Computed values

We ran PBEsol + Boltzmann transport on (10-10) surface of hexagonal close-packed ruthenium with one adsorbed chlorine atom per surface cell (termination whose next layer down is at a depth of 0.78 Å, surface supercell area 92 Å²) (remark: the same calculation in r2SCAN missed its lab check) and found that its non-specularity 1 − p of electron scattering (0 if specular) is 0.621, its current-direction-averaged slope of film resistivity versus inverse thickness per surface, thick-film limit is 4.21 μΩ cm nm, its thickness-normalized surface resistivity contribution, Δρ·t per surface, thick film, [1-210] current direction is 5.25 μΩ cm nm, its thickness-normalized surface resistivity contribution, Δρ·t per surface, thick film, [0001] current direction is 3.18 μΩ cm nm, its diffuse scattering cross section per defect is 16.3 Å² and its Δ(ρt) relative to the clean surface, per defect per nm² is 1.11 μΩ cm nm.
When (010) face of MnP-type PtSi with an isolated Cl adatom in each surface cell (surface cell area 134 Å²) is calculated with PBEsol with spin–orbit coupling + Boltzmann transport (remark: the same calculation in r2SCAN missed its lab check on pure metals), the non-specularity 1 − p of electron scattering (0 if specular) is 0.574, the current-direction-averaged slope of film resistivity versus inverse thickness per surface, thick-film limit is 15.94 μΩ cm nm, the thickness-normalized surface resistivity contribution, Δρ·t per surface, thick film, [100] current direction is 16.67 μΩ cm nm, the thickness-normalized surface resistivity contribution, Δρ·t per surface, thick film, [001] current direction is 15.09 μΩ cm nm, the diffuse scattering cross section per defect is 34.7 Å² and the Δ(ρt) relative to the clean surface, per defect per nm² is 9.62 μΩ cm nm.
When fcc Ir(100) with a single Ti adatom per supercell (surface cell area 118 Å²) is calculated with LAK + Boltzmann transport (remark: the same calculation in r2SCAN missed its lab check), the non-specularity 1 − p of electron scattering (0 if specular) is 0.425, the Δρ·d per surface, thick-film limit is 3.19 μΩ cm nm, the diffuse scattering cross section per defect is 18.7 Å² and the Δ(ρt) relative to the clean surface, per defect per nm² is 1.41 μΩ cm nm.
When the (110) surface of CsCl-type RhAl covered by a thin melt-quenched tantalum film (layer areal density 26 atoms/nm², average of 2 samples, 100 Å² in-plane cell) is calculated with LAK + Boltzmann transport (remark: the same calculation in r2SCAN missed its lab check on pure metals; a learned potential made the layer; so thin a layer can crystallize, which makes the result depend on the cell; the samples are probably one ordered structure; a wider cell would probably scatter more), the non-specularity 1 − p of electron scattering (0 if specular) is 0.437, the current-direction-averaged slope of film resistivity versus inverse thickness per surface, thick-film limit is 12.80 μΩ cm nm, the thickness-normalized surface resistivity contribution, Δρ·t per surface, thick film, [001] current direction is 14.44 μΩ cm nm and the thickness-normalized surface resistivity contribution, Δρ·t per surface, thick film, [1-10] current direction is 11.38 μΩ cm nm.
When Si-terminated fluorite NiSi2(111) with one surface Ni vacancy per cell (termination with the outermost layer 0.78 Å above the (Ni) layer beneath it, 151 Å² surface supercell) is calculated with PBEsol + Boltzmann transport (remark: the same calculation in r2SCAN missed its lab check on pure metals), the non-specularity 1 − p of electron scattering (0 if specular) is 0.571, the Δρ·d per surface, thick-film limit is 16.17 μΩ cm nm, the diffuse scattering cross section per defect is 11.0 Å² and the Δ(ρt) relative to the clean surface, per defect per nm² is 3.12 μΩ cm nm.
We ran PBEsol + Boltzmann transport on fcc copper (100) substrate with a thin melt-quenched aluminum overlayer (layer areal density 26 atoms/nm², average of 2 samples, 102 Å² in-plane cell) (remark: the same calculation in r2SCAN missed its lab check; a learned potential made the layer; so thin a layer can crystallize, which makes the result depend on the cell) and found that its non-specularity 1 − p of electron scattering (0 if specular) is 0.363 and its Δρ·d per surface, thick-film limit is 4.16 μΩ cm nm.
When Al-terminated θ-CuAl2(110) with one adsorbed Ta atom per cell (cut with its top layer 1.35 Å above the next (Al) layer, termination variant 1, 163 Å² surface cell) is calculated with PBEsol + Boltzmann transport (remark: the same calculation in r2SCAN missed its lab check on pure metals), the non-specularity 1 − p of electron scattering (0 if specular) is 0.591, the current-direction-averaged slope of film resistivity versus inverse thickness per surface, thick-film limit is 7.38 μΩ cm nm, the thickness-normalized surface resistivity contribution, Δρ·t per surface, thick film, [001] current direction is 6.47 μΩ cm nm, the thickness-normalized surface resistivity contribution, Δρ·t per surface, thick film, [1-10] current direction is 8.31 μΩ cm nm, the diffuse scattering cross section per defect is 35.1 Å² and the Δ(ρt) relative to the clean surface, per defect per nm² is 4.38 μΩ cm nm.
When pristine Si-terminated (101) surface of C11b WSi2 (surface termination: first layer 0.98 Å above second layer ((Si)), primitive in-plane cell) is calculated with PBEsol + Boltzmann transport (remark: the same calculation in r2SCAN missed its lab check on pure metals), the non-specularity 1 − p of electron scattering (0 if specular) is 0.488, the current-direction-averaged slope of film resistivity versus inverse thickness per surface, thick-film limit is 46.41 μΩ cm nm, the thickness-normalized surface resistivity contribution, Δρ·t per surface, thick film, [010] current direction is 4.40 μΩ cm nm, the thickness-normalized surface resistivity contribution, Δρ·t per surface, thick film, [10-1] current direction is 87.79 μΩ cm nm, the unrelaxed 1 − p, with p the Fuchs specularity parameter (0 for specular reflection) is 0.488 and the (ρ − ρ_bulk)·d per surface of a thick film in the fully diffuse limit is 95.17 μΩ cm nm.
When bcc Mo(110) with 8.0 N atoms per nm², deposited at random and annealed (mean of 2 samples, 112 Å² surface cell) is calculated with LAK + Boltzmann transport (remark: the same calculation in r2SCAN missed its lab check), the non-specularity 1 − p of electron scattering (0 if specular) is 0.700, the current-direction-averaged slope of film resistivity versus inverse thickness per surface, thick-film limit is 7.62 μΩ cm nm, the thickness-normalized surface resistivity contribution, Δρ·t per surface, thick film, [001] current direction is 9.24 μΩ cm nm and the thickness-normalized surface resistivity contribution, Δρ·t per surface, thick film, [1-10] current direction is 6.01 μΩ cm nm.
When annealed fcc Al(111) surface with 8.1 randomly deposited N atoms per nm² (mean over 2 configurations, 111 Å² surface unit cell) is calculated with LAK + Boltzmann transport (remark: the same calculation in r2SCAN missed its lab check), the non-specularity 1 − p of electron scattering (0 if specular) is 0.850 and the Δρ·d per surface, thick-film limit is 8.21 μΩ cm nm.
We ran r²SCAN + Boltzmann transport on fcc Rh(221) with a flat, clean surface (primitive surface cell) (remark: this method missed its lab check) and found that its non-specularity 1 − p of electron scattering (0 if specular) is 0.817, its current-direction-averaged slope of film resistivity versus inverse thickness per surface, thick-film limit is 4.51 μΩ cm nm, its thickness-normalized surface resistivity contribution, Δρ·t per surface, thick film, [1-10] current direction is 3.58 μΩ cm nm, its thickness-normalized surface resistivity contribution, Δρ·t per surface, thick film, [11-4] current direction is 5.44 μΩ cm nm, its unrelaxed 1 − p, with p the Fuchs specularity parameter (0 for specular reflection) is 0.786 and its (ρ − ρ_bulk)·d per surface of a thick film in the fully diffuse limit is 5.52 μΩ cm nm.
We ran LAK + Boltzmann transport on L12 Al3Lu(111) under a thin melt-quenched Al2O3 layer (layer areal density 50 atoms/nm², average of 2 samples, 120 Å² in-plane cell) (remark: the same calculation in r2SCAN missed its lab check on pure metals; a learned potential made the layer) and found that its non-specularity 1 − p of electron scattering (0 if specular) is 0.883 and its Δρ·d per surface, thick-film limit is 19.51 μΩ cm nm.